Calculated properties

compound	space group	system	functional	electronic density of states near the Fermi level (within about 0.2 eV) [states/eV per atom]	DOS spin polarization near E_F [%]	maximum atom-resolved spin moment [Bohr magnetons]
Ni3Co(110)	P4/mmm	5.2-Å-thick slab	PBEsol	1.580	-75.71	1.894